Computed values

Crystal & System & Theory & Remark & Migration-barrier difference from r2SCAN for moving 10 Å out of the lowest-energy site [eV] \\
\hline
amorphous Al₃O₃N with one added Ag atom & defect charge +1, ensemble average over cells & RPA on r2SCAN's orbitals & not checked against measurements; a learned potential made the glass; a lower path may be missing; from 1 of 2 cells & 0.05 \\